At the PBEsol level, orthorhombic SrIrNi (Imma) shows a Debye temperature derived from elastic moduli of 287.1 K.

According to r2SCAN+SOC, TaV3Sn4 (Amm2) has a density of states N(E) averaged over approximately EF ± 0.4 eV of 0.739 states/eV per atom.

According to r2SCAN+D3(BJ), orthorhombic ordered TiTaSe₀.₅S₀.₅ (Imma) has a mass density of 8.993 g/cm³, an average nearest-neighbour interatomic distance of 2.559 Å, an a-axis length of 4.680 Å, a cell parameter along the b axis of 4.686 Å, a c lattice constant of 19.15 Å and an average distance from Se to its 5 nearest neighbors of 2.606 Å.

At the HSE06 level, rhombohedral InB₃Sb₄ (R3m) (at 10 GPa) shows a computed energy gap of 0.0 eV.

At the PBEsol level, rhombohedral V₂CGe (R3m) shows a longitudinal sound speed in the polycrystalline material of 7.292 km/s, a vt (polycrystal) of 4.159 km/s and a Debye temperature derived from elastic moduli of 610.0 K.

At the LDA level, InGa3Te3S (P3m1) (+2% biaxial strain in the (0001) plane) shows a computed energy gap of 0.3 eV.

According to LC-ωPBE, tetragonal ordered Ge₀.₂₅Si₀.₇₅ (I4̄2d) (+3% strain along the [100] axis, no transverse cell relaxation) has a computed smallest direct gap of 5.167 eV, a ΔE vs. the undeformed cell of 10.30 meV/atom and a uniaxial stress σ (positive in tension) of 5.445 GPa.

At the r2SCAN level, hexagonal HfNiC (P6̄2m) shows a mass density of 12.41 g/cm³, an average nearest-neighbour interatomic distance of 2.282 Å, an a-axis length of 5.928 Å, a c lattice constant of 3.287 Å and a ⟨dNN⟩ (Hf site, 11-fold coordination) of 2.548 Å.